When SrPd3Bi3 (space group P6_3/m, #176) is calculated with r2SCAN+rVV10, the absolute value of the nuclear quadrupole coupling constant of palladium is 132 MHz, the Pd NQR frequency ν_NQR (highest line) is 36.9 MHz, the bismuth electric field gradient (V_zz) is -25.8 ×10²¹ V/m², the (V_xx − V_yy)/V_zz at the Bi site is 0.36, the absolute value of the nuclear quadrupole coupling constant of bismuth is 263 MHz and the Bi NQR frequency ν_NQR (highest line) is 43.4 MHz.
When CoMn2Ti2S8 (space group C2/m, #12) is calculated with r²SCAN, the C44 is 47.1 GPa, the C55 is 24.8 GPa, the C66 is 33.7 GPa, the C15 is -1.9 GPa, the C25 is -4.5 GPa and the C35 is 4.0 GPa.
When Hg3AsS4Cl (space group P6_3mc, #186) is calculated with r2SCAN shifted to the HSE06 gap, the static index of refraction (electronic only) is 2.54, the electronic contribution to the dielectric constant is 6.43, the optical constant n at 589 nm is 2.76, the Δn (long-wavelength limit) is 0.340, the birefringence Δn at 589 nm is 0.446 and the energy at which direct absorption first reaches 1 per micrometre is 2.75 eV.
When SnTa3S8 (space group P6_3mc, #186) is calculated with r²SCAN, the mean imaginary part of the interband dielectric function from 800 to 2500 nm is 14.
We ran r²SCAN on La2Pt15Ag2 (space group R-3m, #166) and found that its La 5d partial density of states at the Fermi level per eV per La atom is 0.21, its La 4f partial density of states at the Fermi level per eV per La atom is 0.052, its Pt 5d partial density of states at the Fermi level per eV per Pt atom is 0.70 and its Ag 4d partial density of states at the Fermi level per eV per Ag atom is 0.062.
When C16H6Cl14Si2 (space group P-1) is calculated with r2SCAN+rVV10, the volume is 17 Å^3/atom.
We ran r²SCAN on Sc6Te3SeS2 (space group C2/m) and found that its Re ε_r at 633 nm wavelength is -0.17 and its imaginary dielectric function ε_2(633 nm) is 13.
We ran r²SCAN on La3Ni2RhSn3 (space group P-62m, #189) and found that its density of states at the Fermi energy including spin-orbit interaction is 0.38 per eV per atom.
When La2ScAg (space group Imm2, #44) is calculated with r²SCAN, the minimum Sc–Ag interatomic distance is 2.82 Å and the minimum La–Ag interatomic distance is 3.33 Å.
We ran HSE06 on Cs3SbS4 (space group Pnma, #62) and found that its computed lowest direct bandgap is 3.42 eV, its computed band gap including spin-orbit coupling is 3.42 eV and its computed min. direct gap (incl. SOC) is 3.42 eV.
We ran r²SCAN on Cu11Al9 (space group P2/m) and found that its average net Bader charge per Cu atom is -1.23 e and its average net Bader charge per Al atom is 1.50 e.
When LaAg3Al2 (space group P6/mmm, #191) is calculated with r²SCAN, the CIELAB lightness L* is 80, the CIELAB a* is -2, the CIELAB b* is 14 and the CIELAB chroma C* is 14.